According to WC, Mg2SnHgSe4 (C2/m) has a volume of 23 Å³/atom.
At the DFT-r2SCAN level, Mn2Pd3Al (P4mm) (no spin) (remark: doubtful: it includes the strain energy of another functional's geometry) shows an energy relative to the ferromagnetic start of 1866 meV per Mn atom.
At the DFT-PBEsol level, Ta2FeCu (P4/mmm) shows a longitudinal speed of sound in a polycrystal of 4.494 km/s, a transverse speed of sound in a polycrystal of 1.835 km/s and an elastic Debye temperature of 254.8 K.
According to DFT-r2SCAN, LaHfNO2 (Imma) (at 2.5 GPa) (remark: doubtful) has a mean electron effective mass of 0.69 m_e.
According to AM05, Hf3Ta2RuN6 (P3m1) has a density of states within about 0.4 eV of the Fermi level of 0.326 states/eV per atom.
At the DFT-r2SCAN level, AmO2 (Fm-3m) (remark: without LO-TO splitting) shows a highest zone-center phonon frequency of 440 cm-1.
At the HSE03 level, In3AlN2Sb2 (Pmm2) shows a calculated band gap of 0.0 eV.
According to v2-sregTM, NbRuO4 (Cmmm) (on the lattice of NbGeO4) has a net magnetic moment of 0.2 μB/atom.
According to DFT-HSE06, Ca2ScAgS4 (P2/m) (remark: doubtful) has a mean electron effective mass of 0.56 m_e.
At the PET-MAD-S 1.6+D3(BJ) (machine-learned potential) level, SnPt2S3Se3 (P3m1) shows a formation energy of -0.5 eV/atom.
According to DFT-PBEsol, Ag2SiSeTe2 (Cmc2_1) has a calculated smallest direct gap of 0.540 eV.
According to LDA+SOC, β-Cr2N (P-31m) has a density of states within about 0.2 eV of the Fermi level of 1.049 states/eV per atom.